Calculated properties

V_{Ti}^0 in Co6MoTi in P4/mmm, tetragonal (32-atom cell, from the pure elements) was studied in PET-OMat-S (machine-learned potential), where its E_form equals 4.0 eV. Within PBEsol+D3(BJ), V_{In}^0 (site 3 of 3) in In5S7 in C2/m, monoclinic (36-atom cell, S-rich) (remark: doubtful: it includes the strain energy of another functional's geometry) is found to have an E_form of -0.4 eV. Within r2SCAN+D3(BJ)-ATM, V_{Ge}^0 (5-fold site) in ZnAu4Sr2Ge3 in P-4m2, tetragonal (30-atom cell, from the pure elements) (remark: doubtful: it includes the strain energy of another functional's geometry) is found to have an E_form of 1.2 eV. V_{Ge}^0 (10-fold site) in Ni2PdGe4 in R-3m, rhombohedral (28-atom cell, from the pure elements) was studied in N12 (remark: doubtful: it includes the strain energy of another functional's geometry), where its E_form equals 1.5 eV. A neutral Ta vacancy (11-fold site) in a sheet of Ta2Te3 (30-atom cell, Ta-rich) was studied in HSE06 (remark: doubtful: it includes the strain energy of another functional's geometry), where its E_form equals 1.7 eV. Within HSE06, O_{i}^0 in NiLaO6At in P312, trigonal (27-atom cell, from the pure elements) (remark: doubtful: it includes the strain energy of another functional's geometry) is found to have an E_form of 2.3 eV. V_{Tl}^0 in TlRb4F5 in I4, tetragonal (40-atom cell, from the pure elements) was studied in r2SCAN+rVV10, where its E_form equals 2.3 eV. Within PET-MAD-S 1.6 (machine-learned potential), V_{Cu}^0 in CuAg2Au5 in C2/m, monoclinic (32-atom cell, from the pure elements) is found to have an E_form of 0.5 eV. B_{i}^0 in Ni3Mg2B in R-3m, rhombohedral (24-atom cell, from the pure elements) was studied in r²SCAN, where its E_form equals 0.6 eV. Y_{Mg}^0 in Zn2AuY4Mg in R-3m, rhombohedral (32-atom cell, from the pure elements) was studied in vdW-DF2 (remark: doubtful: it includes the strain energy of another functional's geometry), where its E_form equals 1.6 eV. Within r²SCAN, a neutral Ni-on-Si antisite in Ni6SiS2 in I4mm (36-atom cell, from the pure elements) is found to have an E_form of 2.1 eV. V_{Pd}^0 in Pd2OCl2 in I41/amd, tetragonal (30-atom cell, from the pure elements) was studied in rev-vdW-DF2 (remark: doubtful: it includes the strain energy of another functional's geometry), where its E_form equals 1.7 eV. Within r2SCAN+SOC, V_{In}^0 in InAgZr2 in I4/mmm, tetragonal (32-atom cell, from the pure elements) is found to have an E_form of 2.9 eV. B_{i}^0 in Ni2PdWGe2 in P4mm, tetragonal (24-atom cell, from the pure elements) was studied in optB86b-vdW (remark: doubtful: it includes the strain energy of another functional's geometry), where its E_form equals 1.1 eV. Na_{Ag}^0 (site 2 of 2) in Ag2NaSbBr6 in R3, rhombohedral (30-atom cell, from the pure elements) was studied in r²SCAN, where its E_form equals -2.7 eV. Within PET-MAD-S 1.6 (machine-learned potential), Li_{i}^0 in Rb3As2 in C2/c, monoclinic (30-atom cell, As-rich) is found to have an E_form of -0.2 eV. V_{Zn}^0 in ZnFe3C in Pm-3m, cubic (35-atom cell, from the pure elements) was studied in SevenNet-0 (machine-learned potential), where its E_form equals 1.9 eV. Within rev-vdW-DF2, V_{S}^0 (site 6 of 7) in Mo2Nb2S7Se in P3m1, trigonal (36-atom cell, from the pure elements) is found to have an E_form of 3.4 eV. Within GGA-PBEsol, V_{Ir}^0 (8-fold site) in AgIr3Sc4 in P4/mmm, tetragonal (32-atom cell, from the pure elements) is found to have an E_form of 2.3 eV. Within optB88-vdW, V_{Ge}^0 in CdLi2Ge in Fm-3m, cubic (32-atom cell, from the pure elements) (remark: doubtful: it includes the strain energy of another functional's geometry) is found to have an E_form of 0.8 eV. V_{Cu}^0 in CuZr2S4 in I41/amd, tetragonal (28-atom cell, from the pure elements) was studied in HSE06 (remark: doubtful: it includes the strain energy of another functional's geometry), where its E_form equals 0.0 eV. Within GGA-PBEsol, V_{Mg}^0 (next to 3 Hf, 3 Mg and 8 Pt) in Pt3HfMg2 in P-3m1, trigonal (36-atom cell, from the pure elements) is found to have an E_form of 2.5 eV. Within r²SCAN, V_{Ba}^0 in SnPd4Ba2Sb3 in P-4m2, tetragonal (30-atom cell, from the pure elements) is found to have an E_form of 4.0 eV. A neutral In interstitial in In6P2AsSb3 in Pmm2 (24-atom cell, from the pure elements) was studied in LDA (remark: doubtful: it includes the strain energy of another functional's geometry), where its E_form equals 1.5 eV. Sn_{Ag}^0 (site 4 of 7) in ordered Ag7Sn0.5Ge0.5 in Amm2, orthorhombic (32-atom cell, from the pure elements) was studied in MACE-MPA-0 (machine-learned potential), where its E_form equals 0.0 eV. V_{As}^0 (site 3 of 7) in GaIn7PAs7 in P1, triclinic (32-atom cell, from the pure elements) was studied in LDA (remark: doubtful: it includes the strain energy of another functional's geometry), where its E_form equals 2.5 eV. Within optB88-vdW, Al_{Mo}^0 in Al12Mo in Im-3, cubic (52-atom cell, Mo-rich) (remark: doubtful: it includes the strain energy of another functional's geometry) is found to have an E_form of 2.2 eV. Within HSE06, a neutral In-on-Y antisite in YSc2InN4 in P2/m (32-atom cell, from the pure elements) (remark: doubtful: it includes the strain energy of another functional's geometry) is found to have an E_form of 4.2 eV. As_{i}^0 in USAs in P4/nmm, tetragonal (24-atom cell, from the pure elements) was studied in GGA-PBEsol, where its E_form equals 3.4 eV. V_{Zn}^0 in ordered Mg0.5Zn0.5Te in Pnma, orthorhombic (32-atom cell, from the pure elements) was studied in LDA (remark: doubtful: it includes the strain energy of another functional's geometry), where its E_form equals 2.4 eV. Within MACE-MPA-0+D3(BJ) (machine-learned potential), a neutral S interstitial in Sn4GeSSe9 in P1 (30-atom cell, from the pure elements) is found to have an E_form of 1.0 eV. Within GGA-PBEsol, a neutral Pt vacancy (4-fold site) in Sr2IrPt3Al4 in P-4m2 (30-atom cell, from the pure elements) is found to have an E_form of 2.4 eV.